Computed values

At the r2SCAN level, strontium lutetium oxide (SrLu₂O₄) (Fd3̄m) shows a dNN(Lu–O) of 2.24 Å and a dNN(Sr–O) of 2.38 Å. At the r2SCAN level, Sr2TmRuO6 (P21/c) shows a dNN(Ru–O) of 1.95 Å, a dNN(Tm–O) of 2.18 Å and a dNN(Sr–O) of 2.54 Å. According to r2SCAN+rVV10, Ag₂MnGeTe₄ (I4̄2m) has a dNN(Ge–Te) of 2.62 Å, a dNN(Ag–Te) of 2.75 Å and a dNN(Mn–Te) of 2.75 Å. According to r2SCAN+rVV10, zinc indium aluminum selenide (ZnInAlSe₄) (I4̄) has a dNN(Al–Se) of 2.40 Å, a dNN(Zn–Se) of 2.46 Å and a dNN(In–Se) of 2.59 Å. According to r2SCAN, cubic Dy₂O₃ has a dNN(Dy–O) of 2.25 Å. At the r2SCAN level, AgGeF5 (C2/c) shows a dNN(Ge–F) of 1.77 Å and a dNN(Ag–F) of 2.53 Å. At the r2SCAN level, barium gallium tantalum oxide (Ba₂GaTaO₆) (Fm3̄m) shows a dNN(Ta–O) of 2.00 Å, a dNN(Ga–O) of 2.03 Å and a dNN(Ba–O) of 2.85 Å. According to r2SCAN, PdRhO₂ delafossite has a dNN(Pd–O) of 2.00 Å and a dNN(Rh–O) of 2.03 Å. At the r2SCAN+rVV10 level, K2NaInAs2 (Ibam) shows a dNN(In–As) of 2.72 Å, a dNN(Na–As) of 2.97 Å and a dNN(K–As) of 3.40 Å. According to r2SCAN, scheelite-type HfSiO₄ (I4₁/a) has a dNN(Si–O) of 1.65 Å and a dNN(Hf–O) of 2.13 Å. According to r2SCAN, Ca4MgSi2N6 (Fddd) has a dNN(Si–N) of 1.72 Å, a dNN(Mg–N) of 2.14 Å and a dNN(Ca–N) of 2.36 Å. According to r2SCAN, SnGe3 (P-4m2) has a nearest-neighbour Ge–Ge distance of 2.50 Å and a dNN(Sn–Ge) of 2.62 Å. According to r2SCAN, silver copper aluminum sulfide (AgCuAl₂S₄) (I4̄2m) has a dNN(Al–S) of 2.28 Å, a dNN(Cu–S) of 2.31 Å and a dNN(Ag–S) of 2.51 Å. According to r2SCAN+rVV10, In2TeSe4 (I4/m) has a dNN(In–Se) of 2.62 Å and a dNN(Te–Se) of 2.84 Å. At the r2SCAN level, yttrium ruthenium oxide (Y₃RuO₆) (R3̄) shows a dNN(Ru–O) of 2.03 Å and a dNN(Y–O) of 2.26 Å. According to r2SCAN, Pd(BF₄)F (P4/n) has a dNN(B–F) of 1.40 Å and a dNN(Pd–F) of 2.07 Å. According to r2SCAN, Sc2S3 (P-1) has a dNN(Sc–S) of 2.54 Å. According to r2SCAN, gadolinium yttrium oxide (Gd₇YO₁₂) (I2₁2₁2₁) has a dNN(Y–O) of 2.26 Å and a dNN(Gd–O) of 2.28 Å. At the r2SCAN+rVV10 level, Ba3CaS4 (Cmmm) shows a dNN(Ca–S) of 2.99 Å and a dNN(Ba–S) of 3.12 Å. According to r2SCAN, Ta5N6 (P63/mcm) has a dNN(Ta–N) of 2.13 Å. According to r2SCAN+rVV10, MnPSe₃ (R3̄) has a dNN(P–Se) of 2.19 Å and a dNN(Mn–Se) of 2.71 Å. At the r2SCAN+U level, Co₂B₂O₅ (P1̄) shows a dNN(B–O) of 1.34 Å and a dNN(Co–O) of 2.00 Å. According to r2SCAN+U, sodium chromium fluoride (NaCrF₆) (Pnma) has a dNN(Cr–F) of 1.71 Å and a dNN(Na–F) of 2.30 Å. According to r2SCAN, α-KErW₂O₈ has a dNN(W–O) of 1.78 Å, a dNN(Er–O) of 2.24 Å and a dNN(K–O) of 2.77 Å.